Simulation summary

## PbO2 (Pnma), (100) surface, 12.2 Å film
HSEsol+SOC results
calculated smallest direct gap: 0.940 eV